Simulation summary

formula, space group, case, functional, result
LaScAgGa, F-43m, "(110) surface, 10.1 Å film", r²SCAN, avg. NN distance rNN 2.945 Å; slab thickness between the outermost nuclei 8.431 Å; shortest nearest-neighbor distance 2.818 Å
VPt3S4Se4, Pm, "sheet, 1 layer", HSE06+D3, avg. NN distance rNN 2.395 Å; distance between the outermost atomic planes 3.119 Å; a 3.554 Å; lattice parameter b 11.97 Å